Computed values

Within DFT (r2SCAN), tetragonal Yb4As2O (I4/mmm) is found to have a wavelength (dip in reflectance) of 580 nm and a reflectance (dip in reflectance) of 21 %. tetragonal InAu2Ca5 (I4/mcm) was studied in DFT (r2SCAN), where its wavelength (dip in reflectance) equals 570 nm and its reflectance (dip in reflectance) equals 63 %. hexagonal Pt3Ca5 (P6_3/mcm) was studied in DFT (r2SCAN), where its wavelength (dip in reflectance) equals 410 nm and its reflectance (dip in reflectance) equals 32 %. Within r2SCAN+rVV10, monoclinic Zr4PTe5 (C2/m) is found to have a wavelength (dip in reflectance) of 440 nm and a reflectance (dip in reflectance) of 32 %. La3Pd2Pt2Ge4 (Immm) was studied in DFT (r2SCAN), where its wavelength (dip in reflectance) equals 400 nm and its reflectance (dip in reflectance) equals 36 %. Ti2Rh3 (I4/mmm) was studied in DFT (r2SCAN), where its wavelength (dip in reflectance) equals 660 nm and its reflectance (dip in reflectance) equals 47 %. Within DFT (r2SCAN), tetragonal AlIr2Mg (P4/mmm) is found to have a wavelength (dip in reflectance) of 670 nm and a reflectance (dip in reflectance) of 39 %. Within DFT (r2SCAN), tetragonal Rh2ZrY (P4/mmm) is found to have a wavelength (dip in reflectance) of 440 nm and a reflectance (dip in reflectance) of 37 %. orthorhombic PuCr2CuO8 (Cmmm) was studied in r2SCAN+U, where its wavelength (dip in reflectance) equals 670 nm and its reflectance (dip in reflectance) equals 23 %. orthorhombic Al2Pd8Zr (Immm) was studied in DFT (r2SCAN), where its wavelength (dip in reflectance) equals 540 nm and its reflectance (dip in reflectance) equals 51 %. Within DFT (r2SCAN), rhombohedral Ag3Mg4 (R-3) is found to have a wavelength (dip in reflectance) of 740 nm and a reflectance (dip in reflectance) of 65 %. Within DFT (r2SCAN), Eu2CdZn (P4/mmm) is found to have a wavelength (dip in reflectance) of 560 nm and a reflectance (dip in reflectance) of 45 %. hexagonal TaSe2 (P6_3mc) was studied in r2SCAN+rVV10, where its wavelength (dip in reflectance) equals 410 nm and its reflectance (dip in reflectance) equals 20 %. monoclinic Ir2GeSi (P2_1/c) was studied in DFT (r2SCAN), where its wavelength (dip in reflectance) equals 680 nm and its reflectance (dip in reflectance) equals 36 %. tetragonal AlGaV4 (P4/mmm) was studied in DFT (r2SCAN), where its wavelength (dip in reflectance) equals 660 nm and its reflectance (dip in reflectance) equals 51 %. tetragonal Y5BSe4 (I4/m) was studied in DFT (r2SCAN), where its wavelength (dip in reflectance) equals 530 nm and its reflectance (dip in reflectance) equals 21 %. trigonal Pt2NiO6 (P-31m) was studied in r2SCAN+U, where its wavelength (dip in reflectance) equals 610 nm and its reflectance (dip in reflectance) equals 18 %. Within DFT (r2SCAN), orthorhombic SnIn3Sr (Cmcm) is found to have a wavelength (dip in reflectance) of 650 nm and a reflectance (dip in reflectance) of 59 %. monoclinic ZrYLa2As4 (P2/m) was studied in r2SCAN+rVV10, where its wavelength (dip in reflectance) equals 420 nm and its reflectance (dip in reflectance) equals 35 %. Within DFT (r2SCAN), Sc2AuSe (Cmcm) is found to have a wavelength (dip in reflectance) of 430 nm and a reflectance (dip in reflectance) of 25 %. Within DFT (r2SCAN), hexagonal Ni6YAs4 (P-6m2) is found to have a wavelength (dip in reflectance) of 420 nm and a reflectance (dip in reflectance) of 41 %. tetragonal Al3AgY (I4mm) was studied in DFT (r2SCAN), where its wavelength (dip in reflectance) equals 500 nm and its reflectance (dip in reflectance) equals 56 %. BaPdZnSb2 (P4/nmm) was studied in r2SCAN+rVV10, where its wavelength (dip in reflectance) equals 550 nm and its reflectance (dip in reflectance) equals 38 %. Within DFT (r2SCAN), orthorhombic Al3Zn5Ca2 (Ibam) is found to have a wavelength (dip in reflectance) of 440 nm and a reflectance (dip in reflectance) of 49 %. Within DFT (r2SCAN), tetragonal InPt12Mg3 (P4/mmm) is found to have a wavelength (dip in reflectance) of 670 nm and a reflectance (dip in reflectance) of 61 %. Within DFT (r2SCAN), tetragonal SnNi4Sr2Sb3 (P-4m2) is found to have a wavelength (dip in reflectance) of 470 nm and a reflectance (dip in reflectance) of 31 %. Within DFT (r2SCAN), tetragonal SnTaSc (P4/nmm) is found to have a wavelength (dip in reflectance) of 550 nm and a reflectance (dip in reflectance) of 49 %. monoclinic La6SiP2Se3 (C2/m) was studied in r2SCAN+rVV10, where its wavelength (dip in reflectance) equals 620 nm and its reflectance (dip in reflectance) equals 21 %. Within DFT (r2SCAN), orthorhombic Zn5MgCa6 (Cmmm) is found to have a wavelength (dip in reflectance) of 690 nm and a reflectance (dip in reflectance) of 48 %. hexagonal HfCl3 (P6_3/mcm) was studied in r2SCAN+rVV10, where its wavelength (dip in reflectance) equals 430 nm and its reflectance (dip in reflectance) equals 8 %. tetragonal ScY2CSb (P4/mmm) was studied in DFT (r2SCAN), where its wavelength (dip in reflectance) equals 490 nm and its reflectance (dip in reflectance) equals 30 %. Within DFT (r2SCAN), orthorhombic Sc3CO2 (Immm) is found to have a wavelength (dip in reflectance) of 650 nm and a reflectance (dip in reflectance) of 5 %.